Simulation summary

When brittle cleavage on a (100) plane containing an interstitial nitrogen layer in Cu in Fm-3m (N at the cleaved surface after relaxation, N areal density 3.92 nm⁻², i.e. 1 per 4 in-plane primitive cells, uncharged cell, interlayer spacing 1.79 Å at the cut) is calculated with DFT-r2SCAN, the workfunction (of the face with N) is 4.9 eV.
We ran rev-vdW-DF2 on H absorbed interstitially below the ferromagnetic Ni(111) surface (H coverage 10.5 atoms/nm² (5 per cell), most weakly bound atom at its most stable site 2.15–4.3 Å below the surface, the rest staying adsorbed) (remark: this method missed its lab check on pure metals) and found that its relative energy vs. surface H is 0.64 eV.
When nitrogen-doped HfO<sub>2</sub>, monoclinic P21/c polymorph, 3.12% anion-site substitution, 1.56% of O sites vacant as compensation (constrained to polar-phase (001) (ε<sub>biaxial</sub> = -2%), own most stable orientation, Hf<sub>32</sub>O<sub>61</sub>N<sub>2</sub> per cell) is calculated with HSE06 on r²SCAN+rVV10 geometries (remark: not checked against measurements), the calculated band gap (counting any defect levels) is 4.9 eV.
We ran LC-ωPBE-D3(BJ)/SMD//B3LYP-D4 on Y–O bond cleavage in YF<sub>2</sub>(H<sub>2</sub>O)-OY(OH)<sub>2</sub>(H<sub>2</sub>O) (a cluster model of Y<sub>2</sub>O<sub>3</sub>) by H<sub>2</sub>O<sub>2</sub> in aqueous solution with the reagent's O–O bond left intact (pathway with the entering group first bound to the metal, at 1 M etchant with 3 more explicit waters) (remark: this method missed its lab check; the change with temperature is unreliable; the metal has fewer neighbors than in many solids, so may react far more easily than its film; the metal may hold too few waters; ωB97M-V's barriers on metals are below measured ones; forms with a further bridge, which can be much lower, were left out) and found that its log10 of the reaction rate per bond in 1/s from the Eyring equation at 80 °C with 1 M etchant is 6.5.
We ran HSE06 on r²SCAN+rVV10 geometries on Zn-Hf co-doped wurtzite AlN with 8.33% Zn and 8.33% Hf on the cation sites ((0001) film, ε<sub>xx</sub> = ε<sub>yy</sub> = -3%, single SQS cell (Al<sub>40</sub>Zn<sub>4</sub>Hf<sub>4</sub>N<sub>48</sub>), lowest unconstrained switching pathway found, 48 f.u. switched) (remark: not checked against measurements) and found that its polarization reversal barrier is 91.6 meV per formula unit.
We ran DFT-r2SCAN on Mg on Hf's site next to Y on Hf's site in monoclinic HfO2 in P21/c (charge -1) (remark: such values missed their lab check, which had only other elements) and found that its initial-state shift in Hf 4f core-electron binding energy (ΔCEBE) from its perfect-crystal value, for a single atom 4.4 Å from the defect center is -0.27 eV and its initial-state shift in Hf 4f core-electron binding energy (ΔCEBE) from its perfect-crystal value, for a single atom 4.7 Å from the defect center is -0.22 eV.
When Ga on Si's site next to Zr on Si's site in α-quartz SiO2 in P3221 (net spin 2 μB at charge +1 and 1 μB at charge 0, in a metastable form at charge 0) is calculated with DD-r²SCAN (remark: it has rearranged away from the named sites; the same atoms are lower as another defect), the total mass-weighted distortion ΔQ (+1/0) is 14.02 amu^½ Å and the peak atomic displacement for the +1/0 charge-state pair is 1.25 Å.
We ran transition-state theory on r²SCAN+rVV10 on the ligand transfer F* + Hhfac → hfac* + HF, which hands hfac to a top Si atom (originally bonded to 3 N and 1 F) on β-Si3N4(0001) with 6.0 F and 6.0 NH per nm² (1.50 nm² cell) (remark: this method missed its lab check on barriers) and found that its log10 k<sub>ads</sub>→TS (s⁻¹) at 150 °C, adsorbed state as reactant is -12.6, its log10 k<sub>ads</sub>→TS (s⁻¹) at 250 °C, adsorbed state as reactant is -7.8 and its log10 k<sub>ads</sub>→TS (s⁻¹) at 350 °C, adsorbed state as reactant is -4.6.
When an ordered monolayer of the alcohol C8H18O (R-OH → RO* + H*, R = octyl, H* on a surface anion) on bare rutile SnO<sub>2</sub>(110) (4.66 × 10¹⁴ molecules/cm², 2 per cell) is calculated with rev-vdW-DF2 (remark: this kind of calculation missed its lab check; sensitive to the slab's thickness; protons moved, so the layer isn't quite the equation's product), the height of the monolayer's topmost atom above that of the uncoated surface, excluding hydrogen atoms is 8.6 Å.
We ran DFT-HSE06 on the fluorine-vacancy pair (F<sub>O</sub>–V<sub>O</sub>) in A-La<sub>2</sub>O<sub>3</sub> (charge-state-specific ground-state geometry) (remark: the spin is unsure; the supercell may bias an open shell's anisotropy; not checked against measurements) and found that its strain derivative of the defect formation energy, dE_f/dε, for biaxial tension in the (001) plane, q = -3, E<sub>F</sub> at the VBM is -281 meV/%, its minimum ∂E<sub>form</sub>/∂ε over orientations, uniaxial tension along [100] with lateral relaxation, charge state -3, Fermi level at E<sub>v</sub> is -62 meV/% and its upper limit over orientations of the formation energy vs. tensile strain slope, uniaxial stress along [100], charge -3, Fermi energy at the valence band edge is -29 meV/%.
We ran r²SCAN+rVV10 on a bilayer of GaSe-type Ga2SeTe (Te-Ga-Ga-Se from the bottom) on SnSe2 sliding from AbC AccA to AbC BaaB stacking (bottom-up stacking notation, uppercase anions, strained into a commensurate 1×1 cell) (remark: not checked against measurements; rough, as the gap is nearly or fully closed) and found that its change in electrostatic potential difference across the slab (vacuum above minus vacuum below) is 23.7 mV, its switchable P_2D (half the absolute change in vertical dipole per area) is 0.105 pC/m, its interlayer binding energy (in AbC AccA stacking) is 16.25 meV/Å², its sliding barrier per unit cell out of AbC AccA stacking is 24.45 meV per unit cell, its sliding barrier per area out of AbC AccA stacking is 1.890 meV/Å² and its activation energy for interlayer sliding from AbC BaaB stacking is 10.34 meV per unit cell.
When an In atom (bonded to 5 O; 3.25 Å from the defect) at an O vacancy holding one H (charge +1; as H on metal; the missing O was bonded to 3 In; nearest metals In at 2.0 Å, In at 2.5 Å, In at 3.2 Å, In at 3.3 Å and Ga at 3.5 Å) in amorphous In-Ga-Zn oxide (In:Ga:Zn = 3:2:1) is calculated with DFT-r2SCAN (remark: such values missed their lab check, which had only other elements; a learned potential made the glass), the ¹¹⁵In quadrupole coupling C_Q (eQV_zz/h) is 364 MHz and the quadrupolar asymmetry is 0.06.
We ran DFT-HSE06 on aluminum on the silicon site near the interface of SiO<sub>2</sub> on polar-face Al<sub>0.25</sub>Ga<sub>0.75</sub>N (1.9 Å into amorphous SiO<sub>2</sub> from interface 2 (N face, (000-1), of Al<sub>0.25</sub>Ga<sub>0.75</sub>N), site bonded to 1 N + 3 O) (remark: one site in one model) and found that its total spin magnetic moment (q = 0) is 1 μB, its shortest interatomic distance from the Al atom to a bonded neighbour, O, charge state 0 is 1.688 Å, its IAO charge of the Al atom, charge state 0 is 1.35 e and its largest Hirshfeld-projected spin on any one atom, an N atom, charge state 0 is 0.70 μB.
When Co(CH<sub>2</sub>CHCH<sub>2</sub>)(CO)<sub>3</sub>* → Co(CO)<sub>3</sub>* + CH<sub>2</sub>CHCH<sub>2</sub>* over CoSi(100) terminated by Co and Si, CH<sub>3</sub> precoverage 5.1 nm⁻² (in-plane cell area 1.56 nm²) is calculated with harmonic transition-state theory on RPBE//rev-vdW-DF2 (remark: the barrier may be too high, as the path starts above the reactants' lowest state; may be too fast, as any rise to the separated fragments isn't counted; the reactant is unbound in this method, so this means little), the log10 of the forward rate constant in s⁻¹ at 200 °C is -6.7, the log10 of the forward rate constant in s⁻¹ at 300 °C is -3.3 and the log10 of the forward rate constant in s⁻¹ at 400 °C is -0.8.
We ran DD-PBE0 on HSE06 geometries on the tungsten-hydrogen pair (W<sub>Hf</sub>–H<sub>i</sub>) in ordered Hf<sub>0.5</sub>Zr<sub>0.5</sub>O<sub>2</sub> in Pc (polar orthorhombic phase, Hf and Zr in alternate (001) planes, charge -2, spin 1/2, about C1 symmetry, nucleus: Hf with 7 O at 2.03 to 2.31 Å, 3.83 Å from the atom with the most spin) and found that its Voronoi atomic spin population ρ is 0.001 electrons.
We ran r²SCAN with a full core hole on an O atom (neighbours Ga at 1.90 Å (which has 6 O), Ga at 1.92 Å (5 O), Zn at 2.09 Å (4 O), Ga at 2.13 Å (6 O)) in amorphous gallium-zinc oxide (5:1 Ga:Zn) (quenched structure 7, no defects, broadening of 1 eV, energy axis shifted so the ZnO peak matches experiment) (remark: such values missed their lab check; a learned potential made the glass) and found that its E<sub>onset</sub> (O K-edge, σ = 0.25 Mb) is 532.71 eV, its absorption-weighted mean photon energy ⟨E⟩ at the O K edge from 528 to 548 eV is 539.12 eV, its position of the 1st of 2 absorption peaks at the O K edge is 534.7 eV and its O K-edge absorption peak energy (2nd of 2 peaks) is 540.0 eV.
We ran DFT-HSE06 on a regular Si-N bond in the near-interface region between nitrided SiO<sub>2</sub> and the polar faces of 4H-SiC (0.3 Å into the amorphous SiO2 from interface 1, the Si face, (0001), of 4H-SiC against nitrided SiO2, total charge 0, reaction: among the atoms of Si-N + HCl, a step that breaks Si-C and Cl-H and forms Si-Cl, Si-C and N-H) (remark: one path at one site in one model; a more direct path may be much lower; more than one step, with one saddle converged; the reactants have a lower arrangement; not checked against measurements) and found that its forward reaction barrier is 0.36 eV.
We ran DFT-r2SCAN on a carbon interstitial (C<sub>i</sub>) in corundum (Al<sub>2</sub>O<sub>3</sub>) (at the lowest point of the migration energy curve) (remark: depends on the cell's size; a rival form or path lies close; not checked against measurements) and found that its lowest principal value of the force dipole tensor at defect charge q = +4, Fermi level at the top of the valence band (positive when it dilates the crystal) is 0.7 eV, its P<sub>2</sub> (principal elastic dipole components ordered P<sub>1</sub> ≤ P<sub>2</sub> ≤ P<sub>3</sub>, positive = expansive), q = +4, E<sub>F</sub> = E<sub>VBM</sub> is 0.7 eV and its maximum principal elastic dipole, charge +4, E<sub>F</sub> − E<sub>VBM</sub> = 0 (positive for expansion) is 60.2 eV.
We ran DFT-r2SCAN on an O atom (bonded to 1 In, 1 Ga and 2 Zn; 2.68 Å from the defect) at an O vacancy with one H 2.1 Å away (charge -1; as H on metal; the missing O was bonded to 1 Ga and 2 Zn; the metals nearest to the vacant site are Zn at 1.4 Å, Ga at 1.6 Å, Zn at 2.8 Å, Zn at 3.4 Å and Zn at 3.6 Å) in amorphous InGaZnO4 (remark: not checked against measurements; a learned potential made the glass; metals trap two of the electrons, and in HSE06 such forms are almost never as stable as charge +1; without the cell's charged background, about 0.2 eV higher per unit of positive charge; with the core hole its sign may differ) and found that its initial-state O 1s core-level binding energy shift relative to the O average in the defect-free film is -0.27 eV and its initial-state O 1s core-level shift (CLS) from the same atom's binding energy in the pristine structure is -0.46 eV.
When the magnesium-carbon pair (Mg<sub>Si</sub>–C<sub>i</sub>) in 4H-SiC in P6<sub>3</sub>mc (quasi-cubic (k) Si site, total magnetic moment 1 μB for q = +1 and 0 μB for q = 0, metastable configuration for q = +1) is calculated with HISS (remark: this method missed its lab check), the transition level ε(+/0) measured from the VBM is 0.47 eV and the transition level ε(+/0) measured down from the CBM is 3.21 eV.
We ran r²SCAN on HSE06 geometries on the calcium-hafnium pair (Ca<sub>Y</sub>–Hf<sub>Y</sub>) in cubic Y<sub>2</sub>O<sub>3</sub> in Ia-3 (charge -1, spin 1/2, on the Y site with 6 O at a mean 2.28 Å and the Y site with 6 O at a mean 2.28 Å, about C1 symmetry, nucleus: Y with 6 O at 2.24 to 2.38 Å, 3.8 Å from the atom with the most spin) (remark: hardly checked against measurements for such a metal; the orbital term is left out, and may be large; the isotropic part lacks core polarization) and found that its isotropic HFCC of ⁸⁹Y is -26.1 MHz and its axial component b of the ⁸⁹Y hyperfine tensor (where A∥ = a + 2b) is -3.28 MHz.
When the dissociation of adsorbed AlH<sub>3</sub>(N(CH<sub>3</sub>)<sub>3</sub>) into adsorbed AlH<sub>3</sub> and adsorbed N(CH<sub>3</sub>)<sub>3</sub> on Ru(0001) with 9.8 O nm⁻² preadsorbed (in-plane cell area 1.02 nm²) is calculated with harmonic transition-state theory on RPBE//rev-vdW-DF2 (remark: the barrier may be too high, as the path starts above the reactants' lowest state; any barrier to entering the layer is left out; may be too fast, as any rise to the separated fragments isn't counted), the log10(reaction probability per collision from the gas) at 300 °C, site blocking by the layer ignored is -0.1.
When an Al vacancy near the interface of pseudomorphic Al<sub>0.25</sub>Ga<sub>0.75</sub>N on GaN(0001) (4.2 Å from interface 1 toward the Al<sub>0.25</sub>Ga<sub>0.75</sub>N interior, Ga-face ((0001)) GaN abutting Al<sub>0.25</sub>Ga<sub>0.75</sub>N, 4 N neighbour shell) is calculated with DFT-HSE06 (remark: one site in one model; this method missed its lab check), the thermodynamic charge transition level ε(0/-1) referenced to the GaN valence band maximum is 1.44 eV, the trap depth below the GaN conduction band edge, 0/-1 transition is 1.77 eV, the thermodynamic charge transition level ε(0/-1) referenced to the Al<sub>0.25</sub>Ga<sub>0.75</sub>N valence band maximum is 1.62 eV, the trap depth below the Al<sub>0.25</sub>Ga<sub>0.75</sub>N conduction band edge, 0/-1 transition is 2.10 eV, the thermodynamic charge transition level ε(-1/-2) referenced to the GaN valence band maximum is 1.82 eV and the trap depth below the GaN conduction band edge, -1/-2 transition is 1.39 eV.
When the vacancy-fluorine pair (V<sub>Ge</sub>–F<sub>i</sub>) in Ge (at the measured lattice, charge 0, spin 1/2, about Cs symmetry, nucleus: Ge with 4 Ge at 2.45 Å, 6.15 Å from the atom with the most spin) is calculated with PBEsol on HSE06 geometries (remark: sensitive to the k-mesh), the Voronoi atomic spin population ρ is 0.024 electrons.
We ran binary-encounter-Bethe (BEB) theory on G0W0 levels//ωB97X-D3(BJ) on gaseous RhH2Cl (name: chlorodihydridorhodium) (remark: not checked against measurements; a species has a lower, rearranged form) and found that its 70 eV total electron ionisation (EI) cross-section is 10.9 Å², its 100 eV total electron ionisation (EI) cross-section is 10.6 Å², its 200 eV total electron ionisation (EI) cross-section is 8.48 Å², its 500 eV total electron ionisation (EI) cross-section is 5.02 Å² and its 1000 eV total electron ionisation (EI) cross-section is 3.05 Å².
We ran HSE06+D3(BJ) on an O vacancy with 2 N in place of 2 O beside it near the interface of amorphous HfO2 on monolayer WS2 (depth in a-HfO<sub>2</sub> = 1.1 Å, relative to interface 1) (remark: one site in one model; involves a charge at which two N have bonded as N2 or its anion; the defect moves or rebonds away from this site; this method missed its lab check) and found that its isotropic part of the 14N hyperfine tensor at the atom with the largest spin, charge state +5 is 5.5 MHz.
We ran ωB97X-D3(BJ) on the product complex of the gas-phase ligand exchange Cu(acac)2 + AlI3 → Cu(acac)I + Al(acac)I2 (doublet; acac: acetylacetonate) and found that its r(Cu–O) of the scissile bond is 3.64 Å, its Mayer bond order of the reaction's scissile Cu–O bond is 0.00, its r(Al–I) of the scissile bond is 4.35 Å, its Mayer bond order of the reaction's scissile Al–I bond is 0.02, its Cu–I separation for the bond created by the reaction is 2.46 Å and its Cu-I Mayer bond order (bond formed by the reaction) is 0.98.
When an O atom (neighbours Ga at 1.85 Å (which has 4 O), Ga at 1.95 Å (5 O), In at 2.10 Å (5 O); 2.66 Å from the defect) at an O vacancy (charge 0; the missing O was bonded to 3 In and 1 Ga; nearest metals Ga at 1.6 Å, In at 1.8 Å, In at 2.6 Å, In at 2.7 Å and Ga at 3.2 Å) in amorphous indium gallium zinc oxide with an atomic ratio of In:Ga:Zn = 1:4:1 (broadening of 1 eV, energy axis shifted so the ZnO peak matches experiment) is calculated with r²SCAN with half a core hole (remark: not checked against measurements; a learned potential made the glass), the O K-edge XANES peak height (absolute cross section, peak 1 of 3) is 1.08 Mb, the peak absorption cross section at the oxygen K edge (2nd peak out of 3) is 0.86 Mb and the O K-edge XANES peak cross-section (peak 3 of 3) is 0.81 Mb.
We ran LAK on r²SCAN geometries on an O atom (bonded to 3 In and 1 Ga; 3.51 Å from the defect) at interstitial H (charge -1; as H on metal; nearest metals Ga at 1.5 Å, Ga at 2.5 Å, Ga at 2.7 Å, In at 2.9 Å and In at 3.2 Å) in amorphous indium gallium zinc oxide with an atomic ratio of In:Ga:Zn = 2:3:1 (remark: such values missed their lab check; a learned potential made the glass; usually not the lowest form at this charge) and found that its oxygen-17 quadrupolar coupling C_Q is 2.06 MHz.
We ran HISS on missing O atom with S added, near the boundary of amorphous HfO<sub>2</sub> on amorphous InGaZnO<sub>4</sub> (depth in a-InGaZnO<sub>4</sub> = 0.8 Å, relative to interface 1) (remark: one site in one model; shallow levels aren't counted; the passivant doesn't stay bonded at the defect; includes a wider rearrangement of the stack; a more oxidized form may be more stable) and found that its q(E<sub>F</sub> = E<sub>VBM</sub>), a-InGaZnO<sub>4</sub> is 6 e.
When a molybdenum interstitial (Mo<sub>i</sub>) in ordered In<sub>0.25</sub>Al<sub>0.75</sub>P in P-43m (chemically ordered alloy, growth conditions giving the lowest formation energy, Δμ(Mo) = -0.66 eV with respect to elemental Mo) is calculated with r²SCAN with HSE06 band edges (remark: a lower state may be missing; an unsure finite-size correction; not checked against measurements), the E<sub>form</sub> at the VBM (q = +3) is 1.77 eV.
When an O atom (bonded to 2 In and 2 Zn; to 3 In and 1 Zn without the defect; 3.34 Å from the defect) at an O vacancy (charge 0; the missing O was bonded to 4 In; nearest metals In at 1.8 Å, In at 2.0 Å, In at 2.4 Å, In at 2.7 Å and In at 3.9 Å) in amorphous In-Ga-Zn oxide (In:Ga:Zn = 10:1:1) is calculated with DFT-r2SCAN (remark: not checked against measurements; a learned potential made the glass; with the core hole its sign may differ), the initial-state O 1s core-level binding energy shift relative to the O average in the defect-free film is 0.09 eV and the initial-state O 1s core-level shift (CLS) from the same atom's binding energy in the pristine structure is -0.02 eV.